According to PBEsol, Ca substituting for Ga (4-fold site) in beta-Ga2O3 (space group C2/m) (1 in 12) has a net spin moment of the cell of 1 μB and a largest spin moment on one atom of 0.158 μB.

According to rMS-RPBEl, the (11-20) face of scandium monoselenide (space group P-6m2) (16.3 Å thick) (remark: doubtful: it includes the strain energy of another functional's geometry) has a surface energy of 0.72 J/m².

According to PBEsol, a neutral Zn_Pt center in PtZn₇ (space group Fm-3m) (supercell size: 32 atoms) has a density of states within about 0.4 eV of the Fermi level of 0.301 states/eV per atom.

At the revTPSS level, the (001) surface of scheelite-type CaMoO4 (space group I41/a) (11.3 Å film) shows an ionization energy of 7.37 eV.

At the r2SCAN level, an Ag_Rh center in primitive tetragonal YRh₄B₄ (doped with 6.25% silver) shows a density of states within about 0.4 eV of the Fermi level of 0.368 states/eV per atom.

According to r2SCAN, Ge substituting for As (site 3 of 5) in Mo4P3As5 (space group Cm) (1 in 15) has a density of states within about 0.4 eV of the Fermi level of 0.311 states/eV per atom.

At the r2SCAN level, a Bi_W center (site 1 of 3) in VW₃N₄ (space group Pmm2) (substituted fraction x = 1/12) shows a substitution energy of 5.10 eV.

According to PET-OMat-S (machine-learned potential), LaPt₂SnP (space group P4/nmm) has a lowest optical phonon at the zone centre (negative if imaginary) of 15.22 cm⁻¹.

According to HSE06, ordered Hf₀.₅Ti₀.₅Au (space group C2/m) has a calculated band gap of 0.00 eV.

At the r2SCAN level, FeSeS (space group P2/m) shows a lattice constant a of 4.632 Å, a lattice constant b of 3.485 Å, a lattice constant c of 5.590 Å, a density of 6.146 g/cm³, a mean distance to the nearest neighbour of 2.288 Å and a mean distance from Se to its 4 nearest neighbours of 2.347 Å.

According to HSE06, the (101) surface of ZrNi2Ge3 (space group I4/mmm) (7.7 Å film) has a density of states within about 0.2 eV of the Fermi level of 0.451 states/eV per atom.

At the HSE06 level, a Zn_Al center in cubic double perovskite strontium aluminum niobate (substituted fraction x = 1/4) (remark: doubtful) shows a net spin moment of the cell of 1 μB.

According to r2SCAN, an In_Au center in BaAuZn₂Ge (space group I4mm) (substituted fraction x = 1/5) has a substitution energy of 0.55 eV.

According to r2SCAN, a neutral V_Hf center (next to 6 C) in ordered Hf₁.₅Zr₁.₅C₂N (space group P-3m1) (supercell size: 36 atoms) has a mean outward shift of the defect site's first shell of neighbours of 0.129 Å and a largest shift of a host atom of 0.130 Å.

According to HSE06, a neutral Ti_Fe center in TiFe₃C (space group Pm-3m) (supercell size: 35 atoms) has a density of states within about 0.4 eV of the Fermi level of 0.192 states/eV per atom.

According to vdW-DF3-opt2, GaAlAs2 (space group Pm) has a calculated widest gap near the Fermi level of 1.002 eV and a calculated gap between filled and empty levels of 1.002 eV.

According to r2SCAN, a Cu_Nb center in hexagonal niobium diboride (substituted fraction x = 1/8) has a lattice constant a of 3.093 Å, a lattice constant c of 3.339 Å, a mean distance from the doped site to its 12 nearest neighbours of 2.463 Å and a change in volume per atom of -0.208 %.

According to r2SCAN+SOC, a Cu_Hg center in MgCdHgTe₃ (space group Cm) (substituted fraction x = 1/6) (remark: doubtful: it includes the strain energy of another functional's geometry) has a substitution energy of 0.76 eV.

According to HSE06+D3(BJ), a Mg_Sb center (next to 6 Se) in ScSbSe₂Te (space group P1) (substituted fraction x = 1/6) has a calculated widest gap near the Fermi level of 0.520 eV and a calculated gap between filled and empty levels of 0.000 eV.

At the r2SCAN+rVV10 level, a S_N center (site 7 of 8) in Mo₅Cr₃N₈ (space group P3m1) (doped with 4.17% sulfur) shows a density of states within about 0.4 eV of the Fermi level of 0.531 states/eV per atom.

At the LDA level, a neutral Srᵢ center in SrSe₂ (space group C2/c) (24-site supercell, μ_Se at the Se-rich limit) (remark: doubtful: it includes the strain energy of another functional's geometry) shows a formation energy of 1.68 eV.

At the LDA level, a neutral V_Hg center (5-fold site) in terlinguaite (Hg₂OCl) (relative to the pure elements, supercell of 32 atoms) (remark: doubtful: it includes the strain energy of another functional's geometry) shows a formation energy of 2.95 eV.

According to PBEsol, Ta4NbMoC3 (space group P3m1) has a density of states within about 0.4 eV of the Fermi level of 0.345 states/eV per atom.

At the rVV10 level, Mo₃S₂Se₃Te (space group Cm) (remark: without LO-TO splitting) shows a highest zone-center phonon of 390 cm⁻¹.